At the r²SCAN level, an isolated sheet of MnS2 shows a maximum site-projected spin moment of 3.124 Bohr magnetons.

According to r²SCAN, ordered AlAs0.4P0.4Sb0.2 [Imm2] has a mean P–neighbor distance (4 nearest neighbors) of 2.395 Å.

According to HISS, ordered Rb0.8K0.2H (11-20) [R-3m] (film thickness 4.1 Å) (remark: doubtful: it includes the strain energy of another functional's geometry) has a surface energy per unit area of 0.24 J m-2.

According to PBEsol+DMFT, ordered Sr0.5Ca1.5PdNiAs4 [Cm] has a maximum dynamically screened moment of a d shell in the paramagnetic state of 0.073 Bohr magnetons, a largest instantaneous d-electron local moment of 0.991 Bohr magnetons and a m*/m_band of 1.107.

At the LDA level, Te substituting for Ga in chalcopyrite CuGaSe2 [I-42d] (1 in 8) (remark: doubtful: it includes the strain energy of another functional's geometry) shows an energy of substitution of 3.08 eV.

At the optB88-vdW level, Ta substituting for Ti (site 3 of 3) in Li2Ti3O7 [P21/m] (1 in 12) (remark: doubtful: it includes the strain energy of another functional's geometry) shows an energy of substitution of 1.48 eV.

According to GGA-PBEsol, Cd_In in InNi2CoSb [P-6m2] (substitution level 1/6) has an energy of substitution of 0.73 eV.

At the LDA level, V_P[0] in a sheet of AsP (P-rich case, periodic cell with 32 atoms) (remark: doubtful: it includes the strain energy of another functional's geometry) shows a formation energy of 1.97 eV.

According to PET-MAD-S 1.6 (machine-learned potential), In3RhIr2Ti3 [P-62m] has a C44 of 62.12 GPa, a maximum zone-centre vibrational frequency of the computational cell of 260.6 1/cm, a Poisson's ratio (Hill) of 0.356, a vL (polycrystal) of 4.448 km s⁻¹, a speed of sound (shear waves, polycrystal) of 2.102 km s⁻¹ and a Debye temperature ΘD from the average sound velocity of 274.7 K.

At the r²SCAN level, V_K[0] (9-fold site) in Ag2K3F7 [Ccce] (relative to the pure elements, supercell of 24 atoms) shows a formation energy of 4.86 eV.

According to rVV10, an isolated sheet of AlCoCl6 [C2] (1 ML) has an E_vac − E_CBM of 5.68 eV.

According to r2SCAN+SOC, N substituting for S in Cu2GeS2Te [Imm2] (1 in 10) (remark: doubtful: it includes the strain energy of another functional's geometry) has an energy of substitution of 2.21 eV.

At the r²SCAN level, the (100) surface of Hf2NiZnN [P4/nmm] (11.9 Å film) shows a vacuum work function of 3.84 eV.

At the HSE12s level, Ni2HfB2 [I4/mmm] shows a density of states within about 0.4 eV of the Fermi energy of 0.359 states/eV per atom.

According to HSE06, Ti3WO8 [Pmm2] has a density of states within about 0.4 eV of the Fermi energy of 0.141 states/eV per atom, a DOS spin polarization near EF of 76.02 % and a maximum site-projected spin moment of 0.644 Bohr magnetons.

At the r²SCAN level, InTlAs2P4Se12 [P1] shows a directional harmonic mean hole mass ⟨1/mh*⟩⁻¹ of 0.896 m_0 and a TlAsP2Se6–InAsP2Se6 mixing energy (P21 endmembers as reference) of 0.141 meV/atom.

According to HSE06, Cd_Mg in Sn2LaMg [I-42m] (substitution level 1/8) has a density of states within about 0.4 eV of the Fermi energy of 0.231 states/eV per atom.

According to r2SCAN+rVV10, Ni2La2Ca (100) [Cmmm] (film thickness 6.2 Å) has a surface energy per unit area of 0.99 J m-2.

According to GGA-PBEsol, Cu2AgNi (100) [I4/mmm] (film thickness 3.7 Å) has a density of states within about 0.2 eV of the Fermi energy of 0.589 states/eV per atom.

According to LDA, Mo5Ta3 [Im-3m] has a density of states within about 0.4 eV of the Fermi energy of 0.578 states/eV per atom.

According to HSE06, V_Mg[0] in ordered Mg0.25Cd0.75Te [Pm] (periodic cell with 32 atoms) has a calculated E_LUMO − E_HOMO of 0.000 eV.

According to HSE06, Cd_Sb in Sb2Te3 [Fdd2] (substitution level 1/12) (remark: doubtful: it includes the strain energy of another functional's geometry) has an energy of substitution of -0.43 eV.

According to GGA-PBEsol, SrSiVBiO8 [P3] has a maximum zone-centre vibrational frequency of the computational cell of 953.8 1/cm.

At the r²SCAN level, NiCo3Mn4 (110) [P4/mmm] (film thickness 10.0 Å) shows an average nearest-neighbor distance of 2.454 Å, a separation of the film's two opposite outermost atomic planes of 8.282 Å and a minimum interatomic distance of 2.413 Å.